When orthorhombic ordered In0.2Ga0.8N (space group Imm2) is calculated with r²SCAN (remark: doubtful), the hole effective mass m_h* harmonically averaged over directions is 0.388 m0. We ran r2SCAN+D3(BJ) on trigonal InGeBiS (space group P3m1) and found that its hole effective mass m_h* harmonically averaged over directions is 0.301 m0. We ran rev-vdW-DF2 on Ba2V2O7 (space group C2/m) and found that its hole effective mass m_h* harmonically averaged over directions is 2.762 m0. When SrCa2PbTe4 (space group P2/m) is calculated with GGA-PBEsol (remark: doubtful), the hole effective mass m_h* harmonically averaged over directions is 0.580 m0. We ran GGA-PBEsol on rhombohedral BeRb3KP2 (space group R3m) and found that its hole effective mass m_h* harmonically averaged over directions is 2.002 m0, its Hill shear modulus is 8.12 GPa, its Hill Young's modulus E_H is 21.05 GPa, its highest Γ-point phonon frequency of the simulation cell is 850.0 cm⁻¹, its enthalpy of mixing ΔH_mix from the R-3m end members Rb4BeP2 and K4BeP2 is 5.505 meV per atom and its VRH Poisson's ratio is 0.296. When cubic Ca6GeO8 (space group Fm-3m) is calculated with r²SCAN, the hole effective mass m_h* harmonically averaged over directions is 1.482 m0. We ran r²SCAN on rhombohedral RhLi2CsCl6 (space group R-3) (remark: doubtful) and found that its hole effective mass m_h* harmonically averaged over directions is 3.744 m0. We ran GGA-PBEsol on Cd4Zn4S5Se3 (space group R3m) and found that its hole effective mass m_h* harmonically averaged over directions is 0.362 m0, its Hill shear modulus is 21.58 GPa, its Hill Young's modulus E_H is 58.08 GPa, its elastic constant C11 is 90.38 GPa and its elastic constant C12 is 47.51 GPa. When rhombohedral AuCa2N (space group R3m) is calculated with r²SCAN (remark: doubtful: two programs disagree under PBEsol), the hole effective mass m_h* harmonically averaged over directions is 3.203 m0. When Cs4K2Rb2SeS3 (space group Fmm2) is calculated with HISS (remark: doubtful), the hole effective mass m_h* harmonically averaged over directions is 2.276 m0. We ran r²SCAN on monoclinic Mg2SnLi2Te4 (space group C2/m) and found that its hole effective mass m_h* harmonically averaged over directions is 0.525 m0. We ran rev-vdW-DF2 on W3Te4S2 (space group P1) and found that its hole effective mass m_h* harmonically averaged over directions is 1.203 m0.